DFT results

Formula  Symmetry  System  Functional  Result  measured
α-PbO  -  -  HSE  computed maximum gap around the Fermi energy 1.887 eV; computed energy gap between occupied and unoccupied states 1.887 eV  band gap 1.92 eV (α-PbO litharge, tetragonal)
Zr2PtSi2Ge  -  (100) surface slab, ca. 8 Å thick, in the ordered crystal's own setting, outermost Ge sites occupied by Ti  GGA-PBEsol  mean distance to the closest neighbouring atom 2.546 angstrom; height difference Δz between the highest and lowest atoms 6.468 angstrom; distance from a substituted site to the nearest host atom in the film 2.548 angstrom  -
cubic Sm2Ru2O7  Fd-3m  N-for-O substitution (N_O) (next to 4 Sm), 1 of 28 replaced  GGA-PBEsol  cell parameter a 10.18 angstrom; mean dopant–neighbour distance over the 4 closest atoms 2.185 angstrom; lattice volume change on a per-atom basis -0.120 %  -
CaAl2O4  P21/m  Ga substituting for Ca, 1 in 4  DFT-LDA  total spin moment per cell 0.998 μ_B; maximum site-projected spin moment 0.444 μ_B  -
orthorhombic OsSi2  Cmce  (001) slab, 10.3 Å thick film  HSE  E_vac − EF 4.89 eV  -
monoclinic SrIn2I4  C2/m  (100) slab, 12.2 Å thick film  GGA-PBEsol  E_vac − E_VBM 5.59 eV  -
trigonal AgAl  P3m1  Zn-for-Al substitution (Zn_Al) (site 1 of 3), Zn doping level: 8.33%  HSEsol  N(E) within ~0.4 eV of EF 0.261 states/eV per atom  -
YZr3  P63/mmc  -  vdW-DF2  N(E) within ~0.2 eV of EF 0.964 states/eV per atom  -